DFT results

Within HSE06 on r2SCAN geometries, an H atom (nearest O at 0.974 and 2.12 Å; its O has Zn at 2.06 Å (which has 4 O), Zn at 2.08 Å (5 O), In at 2.23 Å (7 O)) at an O vacancy holding two H (charge +1; as one H on metal and a hydroxyl; the missing O was bonded to 1 In and 2 Ga; nearest metals Ga at 2.0 Å, Ga at 2.2 Å, In at 2.3 Å, Zn at 2.9 Å and Zn at 3.0 Å) in amorphous InGaZnO4 (remark: not checked against measurements; a learned potential made the glass; it may ionize in a larger cell; this form is never the stable one in HSE06) is found to have a ¹H isotropic hyperfine coupling constant of -12.5 MHz, a ¹H A-tensor principal value (smallest by absolute value) of 13.8 MHz, a ¹H hyperfine interaction along the principal axis of second-strongest coupling of -24.2 MHz and a ¹H HFCC (largest-magnitude principal component) of -27.3 MHz.
Within LAK on r2SCAN geometries, an H that isn't a hydroxyl's at an O vacancy holding one H (charge 0; with one electron trapped on metals) in amorphous gallium zinc oxide with an atomic Ga:Zn ratio of 1:1 (remark: not checked against measurements; a learned potential made the glass; such forms are almost never the stable ones; some sites may ionize in a larger cell) is found to have a mean ¹H A_iso over 19 sites of 56 MHz, a minimum isotropic ¹H hyperfine coupling constant over 19 sites of 3 MHz, a max. a_iso(¹H) over 19 sites of 250 MHz, a ¹H isotropic hyperfine coupling (A_iso) scatter (1σ, N = 19 sites) of 64 MHz, an isotropic ¹H hyperfine coupling (mean over the 4 sites where it's bonded to 2 Ga) of 82 MHz and an isotropic ¹H hyperfine coupling (mean over the 9 sites where it's bonded to 1 Ga and 1 Zn) of 66 MHz.
An H atom (neighbours Zn at 1.70 Å (which has 3 O), In at 2.03 Å (5 O); nearest O at 2.49 and 2.59 Å; H at 1.84 Å) at an O vacancy holding two H (charge +1; as two H on metals; the missing O was bonded to 2 In and 2 Zn; nearest metals Zn at 1.8 Å, Zn at 2.4 Å, In at 2.5 Å, In at 2.6 Å and Zn at 2.7 Å) in amorphous indium zinc oxide with an atomic In:Zn ratio of 1:3 was studied in LAK on r2SCAN geometries (remark: a learned potential made the glass; the structure isn't a minimum in HSE06; this form is never the stable one in HSE06), where its ¹H isotropic hyperfine coupling constant equals 503 MHz, its ¹H A-tensor principal value (smallest by absolute value) equals 499 MHz, its ¹H hyperfine interaction along the principal axis of second-strongest coupling equals 503 MHz and its ¹H HFCC (largest-magnitude principal component) equals 506 MHz.
Within LAK on r2SCAN geometries, an H atom (no metal; nearest O at 2.10 and 2.52 Å) with the most spin in its sphere at interstitial H (charge 0; as unbonded H; nearest metals Zn at 2.3 Å, Ga at 2.5 Å, Zn at 2.7 Å, Ga at 2.7 Å and In at 2.7 Å) in amorphous In-Ga-Zn oxide (In:Ga:Zn = 1:2:1) (remark: a learned potential made the glass; this form is never the stable one in HSE06) is found to have a ¹H isotropic hyperfine coupling constant of 1268 MHz, a ¹H A-tensor principal value (smallest by absolute value) of 1263 MHz, a ¹H hyperfine interaction along the principal axis of second-strongest coupling of 1270 MHz and a ¹H HFCC (largest-magnitude principal component) of 1273 MHz.
An H atom (neighbours Zn at 1.64 Å (which has 3 O), Zn at 1.68 Å (3 O); nearest O at 2.85 and 2.92 Å) at an O vacancy holding two H (charge +1; as two H on metals; the missing O was bonded to 4 Zn; nearest metals Zn at 1.8 Å, Zn at 2.1 Å, Zn at 2.5 Å, Zn at 2.8 Å and Ga at 3.4 Å) in amorphous In-Ga-Zn-O (In:Ga:Zn = 1:3:6) was studied in HSE06 on r2SCAN geometries (remark: a learned potential made the glass; the structure isn't a minimum in HSE06; this form is never the stable one in HSE06), where its ¹H isotropic hyperfine coupling constant equals 5.4 MHz, its ¹H A-tensor principal value (smallest by absolute value) equals 4.1 MHz, its ¹H hyperfine interaction along the principal axis of second-strongest coupling equals 4.5 MHz and its ¹H HFCC (largest-magnitude principal component) equals 7.4 MHz.
Within LAK on r2SCAN geometries, an H atom (neighbours Zn at 1.75 Å (which has 5 O), Ga at 2.13 Å (4 O); nearest O at 2.22 and 2.32 Å) with the most spin in its sphere at interstitial H (charge 0; as H on metal; nearest metals Zn at 1.7 Å, Ga at 2.1 Å, Ga at 2.6 Å, Ga at 2.7 Å and Ga at 3.1 Å) in amorphous In-Ga-Zn-O (In:Ga:Zn = 1:4:1) (remark: a learned potential made the glass; this form is never the stable one in HSE06) is found to have a ¹H isotropic hyperfine coupling constant of 1002 MHz, a ¹H A-tensor principal value (smallest by absolute value) of 1000 MHz, a ¹H hyperfine interaction along the principal axis of second-strongest coupling of 1001 MHz and a ¹H HFCC (largest-magnitude principal component) of 1006 MHz.
Within HSE06 on r2SCAN geometries, an H atom (neighbours In at 2.44 Å (which has 5 O); nearest O at 2.69 and 2.73 Å; H at 0.760 Å) at an O vacancy holding two H (charge +1; as H2; the missing O was bonded to 1 In and 2 Ga; nearest metals Ga at 1.8 Å, In at 2.1 Å, Ga at 3.0 Å, Ga at 3.0 Å and Ga at 3.2 Å) in amorphous indium gallium oxide with an atomic In:Ga ratio of 1:1 (remark: not checked against measurements; a learned potential made the glass; it may ionize in a larger cell; this form is never the stable one in HSE06) is found to have a ¹H isotropic hyperfine coupling constant of -8.1 MHz, a ¹H A-tensor principal value (smallest by absolute value) of 6.9 MHz, a ¹H hyperfine interaction along the principal axis of second-strongest coupling of -15.0 MHz and a ¹H HFCC (largest-magnitude principal component) of -16.2 MHz.
Within LAK on r2SCAN geometries, an H atom (neighbours Ga at 1.55 Å (which has 3 O); nearest O at 2.71 and 2.76 Å) at an O vacancy holding one H (charge 0; as H on metal; the missing O was bonded to 3 Ga; nearest metals Ga at 1.9 Å, Ga at 1.9 Å, Ga at 2.0 Å, Ga at 3.6 Å and Zn at 3.7 Å) in amorphous Ga-Zn oxide (Ga:Zn = 5:1) (remark: not checked against measurements; a learned potential made the glass; this form is never the stable one in HSE06) is found to have a ¹H isotropic hyperfine coupling constant of 102 MHz, a ¹H A-tensor principal value (smallest by absolute value) of 97.0 MHz, a ¹H hyperfine interaction along the principal axis of second-strongest coupling of 98.0 MHz and a ¹H HFCC (largest-magnitude principal component) of 112 MHz.
An H atom (neighbours Zn at 1.69 Å (which has 4 O), Zn at 1.73 Å (3 O); nearest O at 2.31 and 2.50 Å) at interstitial H (charge 0; as H on metal; nearest metals Zn at 1.7 Å, Zn at 1.7 Å, Zn at 2.4 Å, Zn at 2.7 Å and Zn at 2.8 Å) in amorphous In-Zn oxide (In:Zn = 1:5) was studied in r2SCAN meta-GGA (remark: a learned potential made the glass; this form is never the stable one in HSE06), where its ¹H isotropic hyperfine coupling constant equals 542 MHz, its ¹H A-tensor principal value (smallest by absolute value) equals 541 MHz, its ¹H hyperfine interaction along the principal axis of second-strongest coupling equals 542 MHz and its ¹H HFCC (largest-magnitude principal component) equals 543 MHz.
Within HSE06 on r2SCAN geometries, an H atom (neighbours Zn at 1.66 Å (which has 3 O), Zn at 1.70 Å (3 O); nearest O at 2.62 and 2.67 Å) at an O vacancy holding one H (charge 0; as H on metal; the missing O was bonded to 4 Zn; nearest metals Zn at 1.7 Å, Zn at 2.0 Å, Zn at 2.3 Å, Zn at 2.7 Å and Zn at 3.2 Å) in amorphous gallium zinc oxide with an atomic Ga:Zn ratio of 1:2 (remark: not checked against measurements; a learned potential made the glass; it may ionize in a larger cell; this form is never the stable one in HSE06) is found to have a ¹H isotropic hyperfine coupling constant of 4 MHz, a ¹H A-tensor principal value (smallest by absolute value) of 2.8 MHz, a ¹H hyperfine interaction along the principal axis of second-strongest coupling of 2.9 MHz and a ¹H HFCC (largest-magnitude principal component) of 6.3 MHz.
Within LAK on r2SCAN geometries, an H atom (neighbours Zn at 2.16 Å (which has 5 O); nearest O at 2.24 and 2.46 Å) with the most spin in its sphere at interstitial H (charge 0; as H on metal; nearest metals Zn at 2.2 Å, In at 2.5 Å, In at 2.6 Å, In at 2.9 Å and Zn at 3.0 Å) in amorphous In-Zn oxide (In:Zn = 1:2) (remark: a learned potential made the glass; the structure isn't a minimum in HSE06; this form is never the stable one in HSE06) is found to have a ¹H isotropic hyperfine coupling constant of 1186 MHz, a ¹H A-tensor principal value (smallest by absolute value) of 1180 MHz, a ¹H hyperfine interaction along the principal axis of second-strongest coupling of 1187 MHz and a ¹H HFCC (largest-magnitude principal component) of 1189 MHz.
An H atom (neighbours Zn at 1.71 Å (which has 3 O), Zn at 1.85 Å (3 O), Zn at 1.96 Å (4 O); nearest O at 2.57 and 2.59 Å; H at 1.96 Å) at an O vacancy holding two H (charge +1; as two H on metals; the missing O was bonded to 4 Zn; nearest metals Zn at 1.8 Å, Zn at 1.9 Å, Zn at 1.9 Å, Zn at 2.1 Å and Ga at 3.5 Å) in amorphous In-Ga-Zn oxide (In:Ga:Zn = 5:1:6) was studied in LAK on r2SCAN geometries (remark: a learned potential made the glass; the structure isn't a minimum in HSE06; this form is never the stable one in HSE06), where its ¹H isotropic hyperfine coupling constant equals 393 MHz, its ¹H A-tensor principal value (smallest by absolute value) equals 392 MHz, its ¹H hyperfine interaction along the principal axis of second-strongest coupling equals 394 MHz and its ¹H HFCC (largest-magnitude principal component) equals 395 MHz.
An H atom (neighbours Zn at 1.69 Å (which has 3 O), Zn at 1.70 Å (4 O); nearest O at 2.44 and 2.62 Å) at interstitial H (charge 0; as H on metal; nearest metals Zn at 1.7 Å, Zn at 1.7 Å, Ga at 2.9 Å, Zn at 3.0 Å and Zn at 3.1 Å) in amorphous gallium zinc oxide with an atomic Ga:Zn ratio of 1:5 was studied in LAK on r2SCAN geometries (remark: a learned potential made the glass; the structure isn't a minimum in HSE06; this form is never the stable one in HSE06), where its ¹H isotropic hyperfine coupling constant equals 350 MHz, its ¹H A-tensor principal value (smallest by absolute value) equals 349 MHz, its ¹H hyperfine interaction along the principal axis of second-strongest coupling equals 349 MHz and its ¹H HFCC (largest-magnitude principal component) equals 353 MHz.
An H atom (neighbours Zn at 1.85 Å (which has 5 O), Zn at 1.86 Å (4 O); nearest O at 2.57 and 2.58 Å) with the most spin in its sphere at interstitial H (charge 0; as H on metal; nearest metals Zn at 1.9 Å, Zn at 1.9 Å, In at 2.8 Å, In at 3.0 Å and Ga at 3.2 Å) in amorphous In-Ga-Zn-O (In:Ga:Zn = 2:3:1) was studied in r2SCAN meta-GGA (remark: a learned potential made the glass; this form is never the stable one in HSE06), where its ¹H isotropic hyperfine coupling constant equals 746 MHz, its ¹H A-tensor principal value (smallest by absolute value) equals 744 MHz, its ¹H hyperfine interaction along the principal axis of second-strongest coupling equals 745 MHz and its ¹H HFCC (largest-magnitude principal component) equals 749 MHz.
An H atom (neighbours In at 2.20 Å (which has 6 O); nearest O at 2.30 and 2.39 Å) with the most spin in its sphere at interstitial H (charge 0; as H on metal; nearest metals In at 2.2 Å, In at 2.6 Å, Ga at 2.6 Å, In at 2.7 Å and In at 3.0 Å) in amorphous In-Ga-Zn oxide (In:Ga:Zn = 4:1:1) was studied in r2SCAN meta-GGA (remark: a learned potential made the glass; the structure isn't a minimum in HSE06; this form is never the stable one in HSE06), where its ¹H isotropic hyperfine coupling constant equals 1127 MHz, its ¹H A-tensor principal value (smallest by absolute value) equals 1126 MHz, its ¹H hyperfine interaction along the principal axis of second-strongest coupling equals 1127 MHz and its ¹H HFCC (largest-magnitude principal component) equals 1129 MHz.
Within LAK on r2SCAN geometries, an H atom (neighbours Ga at 1.91 Å (which has 4 O), In at 2.43 Å (4 O); nearest O at 2.13 and 2.41 Å) with the most spin in its sphere at interstitial H (charge 0; as H on metal; nearest metals Ga at 1.9 Å, In at 2.4 Å, In at 2.5 Å, In at 2.6 Å and Ga at 2.9 Å) in amorphous In-Ga-Zn-O (In:Ga:Zn = 3:2:1) (remark: a learned potential made the glass; this form is never the stable one in HSE06) is found to have a ¹H isotropic hyperfine coupling constant of 1050 MHz, a ¹H A-tensor principal value (smallest by absolute value) of 1044 MHz, a ¹H hyperfine interaction along the principal axis of second-strongest coupling of 1049 MHz and a ¹H HFCC (largest-magnitude principal component) of 1055 MHz.
An H atom (neighbours Zn at 1.67 Å (which has 3 O), Zn at 1.70 Å (4 O); nearest O at 2.57 and 2.63 Å) at interstitial H (charge 0; as H on metal; nearest metals Zn at 1.7 Å, Zn at 1.7 Å, Zn at 3.3 Å, Ga at 3.4 Å and In at 3.5 Å) in amorphous In-Ga-Zn-O (In:Ga:Zn = 1:1:4) was studied in LAK on r2SCAN geometries (remark: a learned potential made the glass; the structure isn't a minimum in HSE06; this form is never the stable one in HSE06), where its ¹H isotropic hyperfine coupling constant equals 418 MHz, its ¹H A-tensor principal value (smallest by absolute value) equals 417 MHz, its ¹H hyperfine interaction along the principal axis of second-strongest coupling equals 418 MHz and its ¹H HFCC (largest-magnitude principal component) equals 420 MHz.
Within LAK on r2SCAN geometries, an H atom (neighbours Zn at 1.68 Å (which has 3 O), Ga at 1.73 Å (3 O); nearest O at 2.58 and 2.83 Å) at an O vacancy holding one H (charge 0; as H on metal; the missing O was bonded to 2 Ga and 1 Zn; nearest metals Ga at 1.6 Å, Ga at 1.9 Å, Zn at 2.2 Å, Ga at 3.2 Å and Ga at 3.3 Å) in amorphous In-Ga-Zn-O (In:Ga:Zn = 1:3:2) (remark: not checked against measurements; a learned potential made the glass; this form is never the stable one in HSE06) is found to have a ¹H isotropic hyperfine coupling constant of 223 MHz, a ¹H A-tensor principal value (smallest by absolute value) of 218 MHz, a ¹H hyperfine interaction along the principal axis of second-strongest coupling of 219 MHz and a ¹H HFCC (largest-magnitude principal component) of 233 MHz.
An H atom (neighbours Zn at 1.64 Å (which has 3 O), Zn at 1.84 Å (4 O); nearest O at 2.31 and 2.56 Å) at an O vacancy holding one H (charge 0; as H on metal; the missing O was bonded to 1 In, 1 Ga and 2 Zn; nearest metals In at 2.0 Å, In at 2.0 Å, Zn at 2.1 Å, Ga at 2.6 Å and Zn at 3.3 Å) in amorphous In-Ga-Zn-O (In:Ga:Zn = 1:1:2) was studied in HSE06 on r2SCAN geometries (remark: not checked against measurements; a learned potential made the glass; it may ionize in a larger cell; this form is never the stable one in HSE06), where its ¹H isotropic hyperfine coupling constant equals 9.7 MHz, its ¹H A-tensor principal value (smallest by absolute value) equals 8.7 MHz, its ¹H hyperfine interaction along the principal axis of second-strongest coupling equals 9.2 MHz and its ¹H HFCC (largest-magnitude principal component) equals 11.1 MHz.
Within r2SCAN meta-GGA, an H atom (neighbours Zn at 1.75 Å (which has 4 O), In at 2.23 Å (5 O); nearest O at 2.20 and 2.45 Å) with the most spin in its sphere at interstitial H (charge 0; as H on metal; nearest metals Zn at 1.7 Å, In at 2.2 Å, In at 2.8 Å, In at 3.0 Å and Ga at 3.2 Å) in amorphous In-Ga-Zn oxide (In:Ga:Zn = 10:1:1) (remark: a learned potential made the glass; the structure isn't a minimum in HSE06; this form is never the stable one in HSE06) is found to have a ¹H isotropic hyperfine coupling constant of 789 MHz, a ¹H A-tensor principal value (smallest by absolute value) of 786 MHz, a ¹H hyperfine interaction along the principal axis of second-strongest coupling of 787 MHz and a ¹H HFCC (largest-magnitude principal component) of 793 MHz.
An H atom (nearest O at 0.991 and 1.82 Å; its O has Ga at 1.87 Å (which has 4 O), Ga at 1.96 Å (5 O)) at an O vacancy holding two H (charge +1; as one H on metal and a hydroxyl; the missing O was bonded to 3 Ga; nearest metals Ga at 2.0 Å, Ga at 2.2 Å, Ga at 2.6 Å, Ga at 2.7 Å and Ga at 2.9 Å) in amorphous form of Ga₂O₃ was studied in r2SCAN meta-GGA (remark: not checked against measurements; a learned potential made the glass; this form is never the stable one in HSE06), where its ¹H isotropic hyperfine coupling constant equals 22.1 MHz, its ¹H A-tensor principal value (smallest by absolute value) equals 19.2 MHz, its ¹H hyperfine interaction along the principal axis of second-strongest coupling equals 20.1 MHz and its ¹H HFCC (largest-magnitude principal component) equals 27.0 MHz.
Within r2SCAN meta-GGA, an H atom (neighbours Ga at 1.63 Å (which has 3 O), Ga at 1.84 Å (3 O); nearest O at 2.65 and 2.76 Å) at an O vacancy holding one H (charge 0; as H on metal; the missing O was bonded to 3 Ga; nearest metals Ga at 1.6 Å, Ga at 1.9 Å, Ga at 2.1 Å, Ga at 3.6 Å and Ga at 3.6 Å) in amorphous gallium zinc oxide with an atomic Ga:Zn ratio of 2:1 (remark: not checked against measurements; a learned potential made the glass; this form is never the stable one in HSE06) is found to have a ¹H isotropic hyperfine coupling constant of 126 MHz, a ¹H A-tensor principal value (smallest by absolute value) of 116 MHz, a ¹H hyperfine interaction along the principal axis of second-strongest coupling of 118 MHz and a ¹H HFCC (largest-magnitude principal component) of 143 MHz.